DFT results

When the ligand transfer F* + Al(C2H5)3 → C2H5* + AlF(C2H5)2, which hands C2H5 to a top Al atom (originally bonded to 2 O and 2 F) on fluorinated α-Al2O3(0001), with 10.2 F per nm² (1.37 nm² cell) is calculated with ωB97M-V//r²SCAN+rVV10 (remark: r2SCAN+rVV10 missed its lab check on barriers; a higher saddle may lie on the way; the starting site has a lower form), the activation barrier relative to the adsorbed state is 0.11 eV, the E_TS − E_separated reactants is -1.41 eV and the activation energy of the reverse reaction, measured from the adsorbed products is 0.37 eV.